DFT results

We ran r2SCAN + SOC on tetragonal RbKMg2H6 [P4/mmm] and found that its valence-band spin splitting is 0.00 meV, its coefficient α of the SOC-induced valence-band spin splitting is 0.00 eV Å, its spin-splitting energy ΔE (CB) is 0.00 meV and its spin-splitting strength α in the conduction band is 0.00 eV Å. When Mg2CdO3 [Cc] is calculated with r2SCAN + SOC, the valence-band spin splitting is 4 meV and the spin-splitting energy ΔE (CB) is 0.00 meV. We ran r2SCAN + SOC on PbCPH6Br3 [Pm] and found that its valence-band spin splitting is 35 meV, its coefficient α of the SOC-induced valence-band spin splitting is 0.88 eV Å, its conduction-band split-off energy is 1.66 eV, its spin-splitting energy ΔE (CB) is 140 meV and its spin-splitting strength α in the conduction band is 1.9 eV Å. We ran r2SCAN + SOC on Cu2ZrTeSeS [C2/m] and found that its valence-band spin splitting is 0.00 meV, its coefficient α of the SOC-induced valence-band spin splitting is 0.00 eV Å, its spin-splitting energy ΔE (CB) is 0.00 meV and its spin-splitting strength α in the conduction band is 0.00 eV Å. When orthorhombic ScTeI [Pmmn] is calculated with r2SCAN + SOC, the valence-band spin splitting is 0.00 meV, the coefficient α of the SOC-induced valence-band spin splitting is 0.00 eV Å, the spin-splitting energy ΔE (CB) is 0.00 meV and the spin-splitting strength α in the conduction band is 0.00 eV Å. When trigonal BaMgCdCl6 [P-31c] is calculated with r2SCAN + SOC, the valence-band spin splitting is 0.00 meV, the coefficient α of the SOC-induced valence-band spin splitting is 0.00 eV Å, the spin-splitting energy ΔE (CB) is 0.00 meV and the spin-splitting strength α in the conduction band is 0.00 eV Å. We ran r2SCAN + SOC on tetragonal (XeF2)(IF5) [I4/m] and found that its valence-band spin splitting is 0.00 meV, its coefficient α of the SOC-induced valence-band spin splitting is 0.00 eV Å, its spin-splitting energy ΔE (CB) is 0.00 meV and its spin-splitting strength α in the conduction band is 0.00 eV Å. We ran r2SCAN + SOC on trigonal KNaTiBr6 [P312] and found that its valence-band spin splitting is 33 meV and its spin-splitting energy ΔE (CB) is 0.00 meV. When orthorhombic MgAlF5 [P212121] is calculated with r2SCAN + SOC, the valence-band spin splitting is 5 meV and the spin-splitting energy ΔE (CB) is 0.00 meV. When monoclinic K2SrZn2O4 [C2/m] is calculated with r2SCAN + SOC, the valence-band spin splitting is 0.00 meV, the coefficient α of the SOC-induced valence-band spin splitting is 0.00 eV Å, the spin-splitting energy ΔE (CB) is 0.00 meV and the spin-splitting strength α in the conduction band is 0.00 eV Å. When rhombohedral AgBi(SO4)2 [R-3] is calculated with r2SCAN + SOC, the valence-band spin splitting is 0.00 meV, the coefficient α of the SOC-induced valence-band spin splitting is 0.00 eV Å, the spin-splitting energy ΔE (CB) is 0.00 meV and the spin-splitting strength α in the conduction band is 0.00 eV Å. We ran r2SCAN + SOC on monoclinic (ClO2)SbF6 [P2/c] and found that its valence-band spin splitting is 0.00 meV, its coefficient α of the SOC-induced valence-band spin splitting is 0.00 eV Å, its spin-splitting energy ΔE (CB) is 0.00 meV and its spin-splitting strength α in the conduction band is 0.00 eV Å.